Calculated properties

## 4H-SiC, Ag interstitial, 4H polytype, charge 0, spin 1/2, about Cs symmetry, nucleus: Ag with 5 C at 2.00 to 2.44 Å and 5 Si at 2.15 to 2.46 Å, part of the defect, 2.15 Å from the atom with the most spin
PBEsol on HSE06 geometries results
remark: this charge is never the stable one
local spin population from Voronoi analysis: 0.019 electrons

## monoclinic ZrO₂ (P2₁/c, #14), Ta–Si defect pair (Ta_{Zr}–Si_{Zr}), charge 0, spin 1/2, about C1 symmetry, nucleus: Si with 3 O at 1.66 to 1.69 Å, part of the defect and with the most spin
r²SCAN on HSE06 geometries results
remark: this charge is never the stable one
local spin population from Voronoi analysis: 0.608 electrons

## m-HfO₂, Zr–Ti defect pair (Zr_{Hf}–Ti_{Hf}), charge -1, spin 1/2, about C1 symmetry, nucleus: Hf with 7 O at 2.05 to 2.25 Å, 3.41 Å from the atom with the most spin
PBEsol on HSE06 geometries results
local spin population from Voronoi analysis: 0.005 electrons

## Si, H–Ag defect pair (Hᵢ–Ag_{Si}), charge 0, spin 1, about C3v symmetry, nucleus: Ag with 1 H at 1.96 Å and 3 Si at 2.43 to 2.44 Å, part of the defect, 2.43 Å from the atom with the most spin
PBEsol on HSE06 geometries results
remark: not fully relaxed
local spin population from Voronoi analysis: 0.223 electrons